Within r2SCAN, ZnGa2SiP4 (I-42m, #121) is found to have a magnetic moment of 0.00 Bohr magnetons per atom.
CsRa3TaO6 (R-3c, #167) was studied in r2SCAN, where its magnetic moment equals 0.00 Bohr magnetons per atom.
Within r2SCAN, VCoSn4 (P4/nbm, #125) is found to have a magnetic moment of 0.61 Bohr magnetons per atom.
Within r2SCAN, HgW2SeS3 (P2/m, #10) is found to have a magnetic moment of 0.00 Bohr magnetons per atom.